C₁₂Th (Fm3̄m), lattice fixed to that of ThB₁₂; AM05; N(E) within ~0.4 eV of EF: 0.319 states/eV per atom
RuIr3O8 (R-3), -1.6% biaxial strain in the (0001) plane; DFT-PBE; strain-induced change in total energy: 9.495 meV atom⁻¹; ⟨σ∥⟩ (tension positive): -9.625 GPa
MnO₄Se (Cmcm), in the ferromagnetic phase; SCAN; maximum local spin moment: 4.545 μ_B [experimental value: MnO4Se (α, NiSO4 type, Cmcm): ordered moment 4.76 μB (for Mn, 5 K, neutron diffraction)]
IrPt (R3̄m); DFT-PBEsol; mean atomic volume: 15 Å³/atom
OSb₂Y₄ (I4/mmm); MACE-MPA-0 (machine-learned potential) (remark: without LO-TO splitting); highest Γ-point phonon frequency: 411 1/cm
MoNaO₃ (R3̄c); DFT-PBEsol; mean atomic volume: 11 Å³/atom
Fe₆Ge₃LiSi (R3m), uniaxial strain ∥ [0001]: -2.4%; DFT-PBE; magnetic moment: 0.8 Bohr magnetons per atom
Li5TaO5 (C2/m), -1.6% uniaxial strain along [100]; rSCAN; strain-induced change in total energy: 1.402 meV atom⁻¹; stress along the uniaxial loading direction (positive for tension): -2.603 GPa
39R-SiC (R3m), +4.5% biaxial strain in the (0001) plane, other dimensions held; DFT-PBEsol; theoretical minimum direct energy gap: 2.732 eV [experimental value: unstrained SiC (3C, F-43m): smallest direct gap 6.0 eV (298 K)]
Se₂V, 2D sheet; hybrid DFT (HSE06); maximum local spin moment: 1.390 μ_B
CuFeNi₄S₈ (F4̄3m), uniaxial strain ∥ [111]: +1%; DFT-PBE; N(E) within ~0.4 eV of EF: 0.576 states/eV per atom
GdRhAg12 (Fm-3c); PBE+U; unit-cell edge length a: 13.01 angstrom